First-principles data

| Crystal | Space group | Case | Theory | Result |
|---|---|---|---|---|
| Rh6CoNiAl8 | I4/mmm | +1.5% (001) biaxial strain | AM05 | density of states within about 0.4 eV of the Fermi level 0.386 states/eV per atom |
| Gd9ZnGa2 | Cmmm | - | GGA-PBEsol | density of states within about 0.4 eV of the Fermi level 2.046 states/eV per atom; spin polarisation near the Fermi level -44.15 %; largest spin moment on one atom 7.026 μB; shear modulus (Hill average) 24.38 GPa; Young's modulus (Hill average) 61.11 GPa; Poisson's ratio (Hill average) 0.253 |